| Crystal | Case | Theory | Remark | Integrated s spin density within the atom's PAW sphere [electrons] | p-orbital spin population in the atom's PAW sphere [electrons] | d spin density integrated over the atom's PAW sphere [electrons] |
|---|---|---|---|---|---|---|
| amorphous InGaZnO<sub>4</sub> | Ga atom (neighbours O at 1.82, 1.84, 1.85 and 1.92 Å; nearest metal In at 3.03 Å; 2.58 Å from the defect) at interstitial H (charge 0; as H on metal; nearest metals Zn at 1.8 Å, Ga at 2.5 Å, Ga at 2.6 Å, Ga at 2.8 Å and Zn at 2.9 Å) | HSE06 on r²SCAN geometries | a learned potential made the glass; the structure isn't a minimum in HSE06; this form is never the stable one in HSE06 | -0.002 | -0.004 | 0.000 |